## gas-phase reaction TeCl(NCO) → TeCl + NCO
ωB97M(2)//PBE0-D3(BJ) results
remark: not checked against measurements; spin-orbit coupling is treated only roughly
BDE_298: 248.4 kJ/mol

## gas-phase reaction Mn(MeCp)(CO)3 → Mn(MeCp)(CO)2 + CO
PBE0-D3(BJ) results
remark: this method missed its lab check; a ground state's spin is unsure
BDE_298: 202.3 kJ/mol
reaction entropy at 298 K and 1 bar: 177 J/(mol K)

## gas-phase reaction Ru(CO)4(OH2) → Ru(CO)3(OH2) + CO
r2SCAN-D4//PBE0-D3(BJ) results
remark: this method missed its lab check
BDE_298: 120.1 kJ/mol

## the gas-phase reaction Si(CH2SiMe3)(NMe2)3 → Si(NMe2)3 + CH2SiMe3
ωB97M-V//PBE0-D3(BJ) results
BDE_298: 400.8 kJ/mol
Gibbs free energy of reaction at 298 K and 1 bar: 329 kJ/mol
Gibbs free energy of reaction at 500 K and 1 bar: 281 kJ/mol
Gibbs free energy of reaction at 700 K and 1 bar: 232 kJ/mol